Simulation summary

r²SCAN run on hexagonal LaZnGe in P-6m2, #187 finished: net magnetic moment = 0.00 μB per atom